Relaxed structures from a DFT study of interstitial H near the interface of orthorhombic Hf0.5Zr0.5O2(100) on amorphous Al2O3

They can include metastable forms and reference structures, such as a clean host or a free molecule. Learned potentials proposed many of the starting structures, and made any amorphous part.

A periodic cell (Al108HHf50O362Zr50, charge -1), relaxed in HSE06:
571
Lattice="11.3553 11.343 0 -11.2586 11.343 0 0 0 24.4208" pbc="T T T"
O -4.149 15.302 0.038
O -7.692 8.17 0.118
O 3.614 8.173 0.124
O -3.764 8.658 0.099
O 7.533 8.672 0.109
O -6.828 10.777 0.09
O 4.476 10.781 0.097
O -5.061 12.942 0.088
O 6.252 12.939 0.097
O 7.16 15.304 0.051
O 1.384 3.389 0.163
O -2.677 6.095 0.17
O 1.416 14.727 0.169
O -6.558 15.837 0.234
O 4.749 15.832 0.229
O -2.635 17.444 0.17
O -1.231 10.06 0.398
O 10.075 10.067 0.394
O -0.171 6.45 0.514
O -9.5 10.987 0.515
O 1.801 10.984 0.526
O -2.266 13.528 0.509
O 9.025 13.524 0.49
O -0.127 17.793 0.515
Zr -4.898 11.116 0.941
Zr 6.409 11.11 0.945
Zr -2.439 4.242 1.149
Zr 4.145 6.385 1.06
Zr -9.346 12.979 1.129
Zr 1.958 12.978 1.134
Zr -2.392 15.587 1.146
Zr 4.193 17.722 1.053
Zr -0.202 8.301 1.233
Zr -0.156 19.644 1.227
Hf 1.079 5.061 1.417
Hf 1.123 16.405 1.419
Hf -3.75 7.206 1.502
Hf -8.06 9.732 1.458
Hf 3.245 9.734 1.466
Hf -5.719 14.388 1.465
Hf 5.587 14.386 1.465
Hf -3.704 18.553 1.506
Hf -1.388 11.956 1.554
Hf 9.918 11.958 1.551
O -7.48 13.174 1.799
O 3.823 13.175 1.803
O -3.155 10.96 1.957
O 8.151 10.964 1.962
O -0.656 4.05 2.074
O 1.538 8.612 2.076
O -0.615 15.401 2.082
O 1.584 19.959 2.07
O -5.378 6.183 2.231
O 5.926 6.187 2.24
O -1.857 7.923 2.42
O -1.81 19.271 2.419
O 0.417 1.147 2.484
O 2.796 5.65 2.523
O -6.219 10.223 2.459
O 5.086 10.222 2.466
O 0.465 12.489 2.493
O 2.845 16.991 2.518
O -3.953 14.763 2.558
O 7.355 14.759 2.558
O -7.451 8.009 2.732
O 3.855 8.009 2.741
O -5.205 12.57 2.706
O 6.098 12.568 2.711
O 1.627 3.408 2.788
O -2.939 5.67 2.796
O 1.671 14.752 2.792
O -2.893 17.016 2.798
O -0.758 10.299 2.886
O -0.711 21.647 2.88
O 0.382 6.426 3.088
O -4.206 8.552 3.091
O 7.1 8.553 3.1
O -8.656 10.958 3.11
O 2.649 10.956 3.12
O 0.429 17.771 3.087
O -1.859 13.124 3.213
O 9.447 13.127 3.205
O -6.377 15.302 3.213
O 4.93 15.303 3.21
Zr -2.518 9.658 3.706
Zr 8.791 9.66 3.709
Zr -6.91 11.983 3.724
Zr 4.395 11.983 3.73
Zr -0.157 2.895 3.777
Zr 2.113 7.437 3.791
Zr -0.112 14.241 3.782
Zr 2.162 18.78 3.785
Zr -4.715 5.134 3.862
Zr -4.667 16.48 3.865
Hf 3.077 4.093 4.116
Hf -1.419 6.376 4.076
Hf -5.975 8.657 4.083
Hf 5.331 8.658 4.092
Hf -10.5 10.901 4.1
Hf 0.803 10.905 4.11
Hf -3.694 13.193 4.079
Hf 7.612 13.19 4.077
Hf 3.125 15.435 4.114
Hf -1.372 17.72 4.074
O -3.566 11.127 4.627
O 7.741 11.125 4.635
O -8.058 13.376 4.627
O 3.249 13.375 4.635
O 1.011 20.214 4.649
O -1.277 4.348 4.664
O -5.843 6.628 4.697
O 5.461 6.627 4.707
O 0.965 8.873 4.655
O -1.23 15.695 4.67
O 0.162 1.29 5.118
O 2.423 5.837 5.123
O -2.077 8.113 5.086
O -6.603 10.4 5.111
O 4.7 10.4 5.12
O 0.209 12.639 5.131
O 2.471 17.179 5.109
O -2.033 19.454 5.086
O -4.311 14.886 5.18
O 6.998 14.884 5.174
O 1.329 3.555 5.412
O -3.194 5.837 5.377
O -7.737 8.133 5.378
O 3.569 8.134 5.388
O -5.436 12.647 5.378
O 5.87 12.645 5.385
O 1.381 14.897 5.418
O -3.152 17.182 5.378
O -0.906 10.381 5.46
O -0.862 21.719 5.453
O -0.162 6.587 5.804
O -4.66 8.874 5.788
O 6.64 8.874 5.799
O -9.195 11.105 5.822
O 2.107 11.107 5.835
O -2.401 13.386 5.826
O 8.911 13.384 5.819
O -6.897 15.657 5.836
O 4.414 15.657 5.83
O -0.116 17.933 5.801
Zr -2.547 4.09 6.409
Zr 4.236 6.375 6.412
Zr -0.286 8.642 6.411
Zr -4.784 10.909 6.391
Zr 6.517 10.908 6.401
Zr -9.298 13.136 6.406
Zr 2.008 13.14 6.417
Zr -2.502 15.438 6.416
Zr 4.288 17.717 6.406
Zr -0.239 19.981 6.409
Hf 0.972 5.155 6.727
Hf -3.53 7.433 6.71
Hf -8.038 9.708 6.74
Hf -1.265 11.976 6.737
Hf 10.036 11.966 6.729
Hf -5.756 14.228 6.747
Hf 5.546 14.228 6.747
Hf 1.018 16.501 6.723
Hf -3.485 18.774 6.715
Hf 3.268 9.71 6.751
O -5.211 6.28 7.243
O -0.717 4.004 7.305
O 6.085 6.283 7.256
O 1.544 8.607 7.304
O -2.981 10.85 7.315
O 8.318 10.847 7.326
O -7.469 13.079 7.303
O 3.834 13.084 7.316
O -0.671 15.348 7.305
O 1.591 19.961 7.297
O 0.464 1.125 7.721
O 2.74 5.683 7.707
O 0.519 12.475 7.741
O 7.317 14.766 7.737
O 2.783 17.034 7.678
O -1.768 7.966 7.759
O -6.245 10.222 7.787
O 5.057 10.223 7.801
O -3.989 14.772 7.755
O -1.725 19.309 7.761
O -2.842 5.684 7.984
O -7.392 7.97 7.996
O 3.905 7.973 8.008
O -5.109 12.512 8.042
O -2.804 17.032 7.979
O -0.611 21.56 8.045
O 1.621 3.405 8.058
O -0.65 10.223 8.052
O 6.191 12.511 8.055
O 1.663 14.76 8.078
O 0.395 6.317 8.446
O -4.116 8.546 8.436
O 7.179 8.533 8.45
O 0.443 17.653 8.442
O -8.602 10.828 8.492
O 2.701 10.83 8.505
O -1.838 13.134 8.487
O 9.467 13.132 8.479
O -6.348 15.342 8.485
O 4.96 15.352 8.48
Zr -0.181 2.869 9.05
Zr -4.655 5.162 9.002
Zr 2.133 7.401 9.013
Zr -4.619 16.516 9.013
Zr 2.189 18.735 9.009
Zr -2.447 9.728 9.085
Zr 8.86 9.713 9.094
Zr -6.859 11.937 9.05
Zr 4.442 11.94 9.069
Zr -0.14 14.241 9.07
Hf -10.464 10.805 9.306
Hf 0.839 10.847 9.319
Hf 3.115 4.014 9.372
Hf -1.406 6.401 9.355
Hf -5.899 8.596 9.397
Hf 5.401 8.584 9.414
Hf -3.637 13.202 9.422
Hf 7.675 13.19 9.422
Hf 3.163 15.357 9.386
Hf -1.358 17.732 9.357
O 5.38 6.544 9.824
O -5.865 6.562 9.812
O 0.96 8.835 9.931
O -8.037 13.325 9.949
O 1.004 20.156 9.923
O -1.198 4.38 10.003
O -3.574 11.182 9.975
O 7.739 11.175 9.992
O 3.252 13.327 9.962
O -1.223 15.705 9.979
O 2.459 5.746 10.238
O 2.596 17.115 10.201
O 0.221 1.195 10.283
O 0.257 12.577 10.308
O -4.225 14.944 10.335
O 7.145 14.946 10.308
O -1.982 8.135 10.411
O -1.941 19.459 10.418
O -3.207 5.896 10.547
O 4.76 10.346 10.514
O -6.534 10.352 10.5
O -3.19 17.245 10.536
O -7.726 8.083 10.647
O 10.328 10.428 10.647
O -0.979 10.46 10.647
O 1.325 3.485 10.721
O 3.537 8.076 10.667
O -5.502 12.701 10.722
O 5.804 12.706 10.739
O 1.368 14.89 10.788
O -4.494 8.913 11
O 6.802 8.905 11.004
O -0.109 17.949 11.144
O -0.168 6.631 11.173
O -9.166 10.941 11.18
O 2.118 10.966 11.205
O -2.376 13.36 11.177
O 8.963 13.361 11.171
O -6.891 15.591 11.231
O 4.487 15.577 11.207
Zr -9.384 12.907 11.528
Zr 4.106 6.292 11.639
Zr 1.905 12.96 11.555
Zr 4.213 17.623 11.6
Zr -2.671 4.161 11.652
Zr -0.235 8.777 11.652
Zr -4.777 10.872 11.705
Zr 6.534 10.86 11.715
Zr -2.645 15.508 11.652
Zr -0.197 20.079 11.673
Hf 0.801 5.064 11.88
Hf -3.406 7.427 11.959
Hf -3.362 18.766 11.976
Hf -7.896 9.549 12.103
Hf 3.386 9.562 12.114
Hf 0.826 16.464 12.053
Hf 10.051 11.937 12.194
Hf -1.253 11.977 12.206
Hf -5.943 14.075 12.226
O -5.364 6.855 12.335
O 5.899 6.86 12.328
Hf 5.349 14.069 12.266
O -0.846 4.132 12.653
O 2.35 5.935 12.732
O -2.864 10.693 12.724
O 8.456 10.659 12.735
O -0.835 15.436 12.659
O 2.561 17.189 12.714
O 1.607 19.883 12.72
O 1.506 8.55 12.79
O -7.852 13.323 12.768
O 3.445 13.35 12.787
O 0.384 1.641 12.928
O 0.421 12.998 12.958
O -4.169 14.711 12.955
O 7.146 14.725 12.955
O -2.982 5.711 13.099
O -1.617 8.095 13.126
O -0.191 10.361 13.126
O -2.977 17.037 13.075
O -0.114 21.687 13.113
O -6.079 9.802 13.18
O 5.201 9.798 13.181
O 6.165 12.244 13.229
O -5.166 12.256 13.22
O -1.563 19.413 13.156
O -7.464 7.737 13.413
O 3.808 7.715 13.43
O 7.378 8.245 13.828
O -3.899 8.258 13.835
O -1.879 1.98 13.906
Al -0.341 2.986 13.94
O 1.365 3.873 13.919
Al -5.66 7.811 13.881
Al 5.618 7.811 13.885
O -8.427 10.436 13.899
O 2.87 10.443 13.906
O -1.841 13.321 13.946
Al 2.107 7.17 14.047
Al -0.303 14.351 13.987
O 1.391 15.215 13.998
O 0.426 17.648 13.985
Al 2.194 18.489 13.957
Al 8.712 9.439 14.107
Al -2.63 9.518 14.089
O -6.857 15.143 14.143
Al 2.883 2.9 14.197
Al 1.2 9.919 14.202
Al 2.914 14.267 14.234
O 4.443 15.158 14.163
Al 1.262 21.249 14.19
Al -3.364 14.074 14.37
Al 7.96 14.067 14.356
O 0.307 6.38 14.468
Al -3.637 5.744 14.739
Al -1.137 7.358 14.736
Al -3.598 17.12 14.725
O -5.391 6.089 14.781
O 5.902 6.096 14.777
Al -4.879 11.664 14.848
Al 6.474 11.643 14.851
Al -0.902 18.616 14.886
Al -7.094 9.919 15.004
Al 4.216 9.954 15.008
Al 4.464 5.178 15.2
Al 4.478 16.56 15.193
O 1.592 19.728 15.222
O 1.58 8.427 15.291
O 7.799 10.52 15.274
O -3.534 10.555 15.276
O -3.227 4.141 15.408
Al 0.959 4.972 15.4
O 2.749 5.822 15.357
O -1.283 9.053 15.41
O -3.233 15.503 15.406
O 2.763 17.228 15.354
O -1.211 20.384 15.421
O -6.011 8.522 15.485
O 5.269 8.533 15.49
O -4.286 13.15 15.503
O 7.069 13.132 15.495
O 2.469 13.337 15.543
Al 0.906 16.499 15.453
O -0.509 3.879 15.581
O -10.518 10.953 15.647
O -8.911 13.433 15.56
O -0.519 15.317 15.576
O -2.391 6.598 15.732
O 0.768 10.961 15.65
O -2.397 17.97 15.72
O -6.259 11.293 15.815
O 5.087 11.304 15.819
H -0.012 17.949 16.168
O -8.078 9.859 16.515
O 3.233 9.941 16.524
Al -9.599 12.229 16.506
Al 1.735 12.201 16.521
Al -1.947 3.997 16.644
Al -0.299 9.956 16.597
Al -1.947 15.386 16.635
Al -0.237 21.289 16.595
O 4.49 16.248 16.944
Al 2.225 19.904 16.905
O 4.438 4.893 16.953
Al -5.177 8.141 16.993
Al 6.118 8.156 16.997
Al 2.207 8.642 16.95
Al -3.097 10.31 16.968
Al 8.231 10.295 16.967
O 1.158 5.229 17.222
Al -3.942 13.337 17.195
Al 7.382 13.322 17.189
O -2.189 13.699 17.235
O -2.223 2.333 17.264
O -3.446 8.632 17.336
O 1.287 16.407 17.315
O -4.651 6.456 17.421
O 7.852 8.632 17.354
O -1.491 10.92 17.446
O -4.638 17.816 17.433
Al 2.913 5.66 17.477
Al -6.987 10.945 17.492
O 9.832 10.904 17.454
Al 4.347 10.991 17.5
Al 2.973 16.955 17.538
O 0.482 1.391 17.748
Al -2.75 6.876 17.673
O 0.54 12.729 17.745
Al -2.717 18.221 17.659
O 3.074 7.38 17.778
O 0.71 9.162 17.817
O -3.94 11.648 17.778
O 7.373 11.633 17.769
O 3.112 18.688 17.785
O 0.747 20.446 17.799
O -5.968 9.392 17.93
O 5.329 9.41 17.936
O -8.486 11.919 17.851
O 2.836 11.942 17.89
O -4.826 14.564 17.915
O 6.494 14.562 17.876
Al -5.323 16.208 17.909
Al 5.99 16.197 17.895
O -2.323 5.075 17.986
O -2.35 16.421 17.992
Al -1.133 12.588 18.132
Al -1.183 1.213 18.175
O -0.982 7.144 18.266
O -0.978 18.433 18.378
Al 0.206 5.842 18.598
Al 0.271 17.15 18.592
O -6.211 11.617 18.994
O 5.115 11.645 19.002
Al -9.618 12.401 19.175
Al 1.687 12.41 19.191
O 3.087 5.334 19.299
Al 0.04 8.33 19.316
Al 0.078 19.635 19.323
O 3.187 16.673 19.352
O 1.202 6.986 19.497
Al -4.381 11.432 19.483
Al 6.935 11.436 19.478
O 1.258 18.302 19.502
Al -6.322 9.198 19.616
Al 4.98 9.207 19.62
O -3.328 6.801 19.723
O -1.109 13.398 19.745
O -5.421 16.285 19.675
O 5.923 16.273 19.663
O -3.318 18.155 19.745
O -1.136 2.072 19.763
O 1.659 2.817 19.752
O -0.466 4.707 19.767
Al 3.04 7.236 19.765
O 3.204 9.193 19.846
O 1.7 14.159 19.777
O -0.443 16.027 19.756
Al 3.094 18.567 19.772
O -6.322 7.463 19.875
O 4.963 7.471 19.883
O -8.093 9.178 19.85
Al -2.239 16.482 19.945
Al -2.275 5.125 19.955
O -10.783 11.167 19.983
O 0.522 11.176 20.003
O -1.476 8.896 20.145
O -2.562 11.471 20.128
O 8.775 11.485 20.089
Al 3.029 3.869 20.243
O -1.432 20.244 20.155
O -3.188 3.682 20.317
Al -5.002 6.449 20.343
O -6.834 14.166 20.32
O 4.483 14.17 20.345
O -3.152 15.029 20.319
Al 3.076 15.203 20.273
Al 0.059 3.168 20.402
Al 6.282 6.457 20.355
O -4.923 10 20.365
O 6.385 10.008 20.366
Al -6.819 12.409 20.436
Al 4.49 12.414 20.448
O -4.494 12.971 20.361
O 6.834 12.971 20.364
Al 0.085 14.498 20.399
O -8.499 11.866 20.507
O 2.81 11.873 20.527
Al -5.006 14.721 20.454
Al 6.313 14.717 20.476
Al -2.7 13.289 20.644
Al 8.625 13.292 20.644
Al -9.259 10.219 20.748
Al -1.084 10.592 20.674
Al 10.234 10.585 20.669
Al 2.045 10.23 20.76
O 0.823 8.923 20.982
O 0.872 20.257 20.976
Al -2.403 7.69 21.146
Al -2.371 19.035 21.135
O -1.988 5.983 21.562
O -1.944 17.334 21.561
O 3.028 7.163 21.819
O 3.081 18.499 21.821
O 2.49 4.284 21.936
O -3.567 8.707 22.036
O 7.736 8.712 22.045
O -6.266 11.634 21.967
O 5.043 11.637 21.975
O 2.526 15.619 21.956
O 0.191 2.741 22.116
O -4.886 6.251 22.081
Al -4.996 10.286 22.114
Al 6.313 10.29 22.117
O 0.217 14.074 22.116
O -4.858 17.602 22.092
O -5.065 14.877 22.274
O 6.271 14.867 22.288
Al 0.265 8.104 22.418
O -8.529 10.082 22.421
O 2.777 10.084 22.429
O -1.019 10.546 22.428
O 10.296 10.552 22.423
O -2.559 13.404 22.417
O 8.769 13.4 22.412
Al 0.305 19.45 22.417
O 0.462 6.345 22.452
O 0.505 17.692 22.453
O -6.014 8.882 22.57
O 5.29 8.888 22.573
Al 2.12 5.892 22.652
Al 2.162 17.234 22.655
Al -7.718 8.54 22.808
Al 3.588 8.543 22.814
Al 1.767 2.967 22.911
O -1.447 7.971 22.901
Al 1.792 14.301 22.916
O -1.403 19.319 22.912
Al -4.713 7.774 23.113
Al 6.59 7.78 23.123
Al -7.63 11.474 23.102
Al 3.676 11.478 23.106
Al -1.251 5.99 23.293
Al -1.211 17.337 23.289
Al -1.138 2.46 23.425
Al -2.466 9.568 23.414
Al 8.841 9.57 23.415
O -3.897 10.851 23.408
O 7.415 10.859 23.406
O -8.545 12.934 23.385
O 2.751 12.931 23.392
Al -1.106 13.801 23.432
Al 7.327 13.842 23.395
Al -4.017 13.853 23.366
Al -5.215 16.332 23.412
Al 6.102 16.325 23.412
O -1.274 4.216 23.779
O 0.805 8.925 23.843
Al 0.233 10.664 23.832
O -1.233 15.562 23.778
O 0.853 20.272 23.84
Al 0.284 22.011 23.829
O -0.177 1.087 24.235
O -0.133 12.424 24.235
O -5.386 6.679 24.335
O 5.921 6.686 24.347
O 2.426 5.823 24.378
O 2.469 17.164 24.381
